Calculated properties

crystal	symmetry	functional	result
Ti5In2Ga	I4/mmm	DFT-r2SCAN	maximum ρλ over the transport axes 43.6 ×10⁻¹⁶ Ω m²
SrPd6Sb4	P-6m2	DFT-r2SCAN	maximum ρλ over the transport axes 21.1 ×10⁻¹⁶ Ω m²
Sr2MgAg4Sn3	P-4m2	DFT-r2SCAN	maximum ρλ over the transport axes 21.7 ×10⁻¹⁶ Ω m²
Y3Rh4Sn	R-3m	DFT-r2SCAN	maximum ρλ over the transport axes 16.7 ×10⁻¹⁶ Ω m²; transport spin polarization P_t 26 %
Ga2Ir3La3	Cmcm	DFT-r2SCAN	maximum ρλ over the transport axes 61.1 ×10⁻¹⁶ Ω m²
BiSc4Se2	Cmcm	DFT-r2SCAN	maximum ρλ over the transport axes 58.6 ×10⁻¹⁶ Ω m²
Au6Pd2Mg	P42/mnm	DFT-r2SCAN	maximum ρλ over the transport axes 15.1 ×10⁻¹⁶ Ω m²
Ni12Co3Cr	P4/mmm	DFT-r2SCAN	maximum ρλ over the transport axes 17.5 ×10⁻¹⁶ Ω m²; transport spin polarization P_t 23 %